Calculated properties

amorphous In-Ga-Zn oxide (In:Ga:Zn = 1:4:1), O atom (bonded to 1 In and 3 Ga at 1.86 to 2.51 Å), defect-free, quenched sample 3; r2SCAN meta-GGA (remark: such values missed their lab check; a learned potential made the glass; the sign means little, as η is near 1); nuclear quadrupole coupling constant C_Q of ¹⁷O 2.60 MHz; asymmetry parameter of the nuclear quadrupole interaction 0.90